DFT (r2SCAN) predicts that a Zn atom (bonded to 4 O; 3.28 Å from the defect) at an O vacancy (charge 0; the missing O was bonded to 2 In and 1 Ga; nearest metals In at 1.5 Å, In at 2.0 Å, Ga at 2.9 Å, Ga at 3.2 Å and In at 3.2 Å) in low-density a-InGaZnO₄ (ρ = 5.53 g/cm³) (remark: not checked against measurements; a learned potential made the glass; with the core hole its sign may differ) has an initial-state chemical shift of the Zn 1s binding energy from its mean in the defect-free film of 0.55 eV and a Zn 1s BE shift (initial state only, same atom, defective minus pristine) of 0.01 eV.